Calculated properties

[r²SCAN on r²SCAN+rVV10 geometries] bare (111)-oriented copper surface, surface Cu atom (bonded to 9 Cu, and to Al of the adsorbate; level with the adsorbate-free surface's top heavy atom) beside reacted AlH3(NEtMe2) (split into C4H13AlN (on Cu) and H (on Cu)), at a coverage of 1.14/nm² (remark: other products may be lower): initial-state Bader charge of Cu (no core hole) = -0.07 e, Bader charge of Cu with the core hole (hole charge included) = 0.43 e